Computed values

Crystal, Theory, Drive-in [nm], Sheet resistance [Ω/sq], Slope at the junction [nm/decade], Active dopant at the surface [10¹⁹ cm⁻³]
"annealed Si (top layer: 35 nm, As 5×10²⁰/cm³, substrate: In 1×10¹⁷/cm³, anneal: 1200 °C, 0.02 s)", VASP (r2SCAN) with the Fermi model, 6.43, 192, 0.717, 16.6
"Si:As (15 nm, 6×10²⁰ cm⁻³) on Si:B (3×10¹⁸ cm⁻³) annealed for 0.2 s at 1250 °C with 0.5× interstitials", VASP (LDA), 15.3, 275, 1.78, 20.5